Calculated properties

Within rev-vdW-DF2, HfOs (space group Pm-3m) (+2% biaxial strain in the (111) plane, other dimensions held) (remark: without LO-TO splitting) is found to have a top zone-centre optical mode of 147 cm-1.

Within PBE, C15 TiCo2 (space group Fd-3m) is found to have a density of states N(E) averaged over approximately E_F ± 0.2 eV of 1.355 states/eV per atom.

Ti2PdZn (space group P4/mmm) (-2% biaxial strain in the (001) plane) was studied in r2SCAN, where its mean atomic volume equals 15.3 Å³ per atom.

Within PBEsol, orthorhombic MoTiB4 (space group Pmmm) is found to have a formation energy from the elements of -0.76 eV atom⁻¹.